DFT results

crystal  symmetry  case  method  remark  result
ZrSiO4  I4_1/amd  fluorine on the oxygen site (FO), charge 0, spin 1/2, about Cs symmetry, nucleus: Zr with 8 O at 2.12 to 2.31 Å, 3.63 Å from the atom with the most spin  HSE  this charge is never the stable one  net spin on the atom (in its Voronoi cell) 0.008 electrons; net s spin on the atom (in its PAW sphere) 0.003 electrons; net d spin on the atom (in its PAW sphere) 0.006 electrons
wurtzite GaN  P63mc  Re on Ga's site, charge +3, spin 1/2, about Cs symmetry, nucleus: Re with 4 N at 1.86 to 1.88 Å, part of the defect and with the most spin  HSE  -  net spin on the atom (in its Voronoi cell) 0.650 electrons; net s spin on the atom (in its PAW sphere) 0.007 electrons; net p spin on the atom (in its PAW sphere) -0.001 electrons; net d spin on the atom (in its PAW sphere) 0.669 electrons
4H-SiC  -  defect pair of vanadium on the silicon site and beryllium on the silicon site, 4H polytype, charge 0, spin 1/2, on the hexagonal site of Si and the quasi-cubic site of Si, about C1 symmetry, nucleus: C with 1 Be at 1.82 Å and 3 Si at 1.85 to 1.87 Å, 3.19 Å from the atom with the most spin  r2SCAN on HSE06 geometries  -  net spin on the atom (in its Voronoi cell) 0.077 electrons
beta-Si3N4  P6_3/m  silicon-boron pair (SiN–BSi), charge +1, spin 1/2, on the N site with 3 Si at a mean 1.73 Å, about C1 symmetry, nucleus: Si with 3 N at 1.70 to 1.73 Å and 1 Si at 2.21 Å, 2.21 Å from the atom with the most spin  HSE  -  net spin on the atom (in its Voronoi cell) 0.026 electrons; net s spin on the atom (in its PAW sphere) 0.003 electrons; net p spin on the atom (in its PAW sphere) 0.008 electrons; net d spin on the atom (in its PAW sphere) 0.003 electrons